* Y2RhPtAl4 intermetallic (Amm2): r²SCAN mean Y Bader volume 15.9 Å^3, mean Rh Bader volume 33.5 Å^3, mean Pt Bader volume 35.9 Å^3, mean Al Bader volume 12.7 Å^3
* BaCa2CoF8 (P2/m): r2SCAN+U number of electrons in occupied 5p states per Ba atom 5.9, centre of gravity of the occupied Ba 5p states with respect to the top of the valence band -9.68 eV, number of electrons in occupied 3d states per Co atom 7.1, centre of gravity of the occupied Co 3d states with respect to the top of the valence band -2.03 eV, number of electrons in occupied 2p states per F atom 5.8, centre of gravity of the occupied F 2p states with respect to the top of the valence band -2.84 eV
* PdPt3Ag2 (P-3m1): r²SCAN modulus of rigidity (G) 62.6 GPa, E 170 GPa, Poisson's coefficient ν 0.35, calculated density 16 g/cc, K 194 GPa, elastic anisotropy index Aᵁ 1.6
* BaAgAs (barium silver arsenide) (P-6m2): r2SCAN+rVV10 shortest Ag–As distance 2.64 Å, shortest Ba–Ag distance 3.49 Å